First-principles data

Within PBEsol, MgPd₄Sn₂ (space group R3̄m) is found to have a density of states within about 0.2 eV of the Fermi level of 0.470 states/eV per atom.
Within LDA, the (110) ordered Hf₀.₅Zr₁.₅Au surface (space group P4mm) (9.2 Å thick) is found to have a density of states within about 0.2 eV of the Fermi level of 1.399 states/eV per atom.
Na₂InGaS₄ (space group I4̄) was studied in PBEsol, where its calculated band gap equals 2.24 eV.
The (110) surface of La2AlSi (space group P21/m) (10.0 Å film) was studied in r²SCAN+SOC, where its density of states within about 0.2 eV of the Fermi level equals 0.602 states/eV per atom.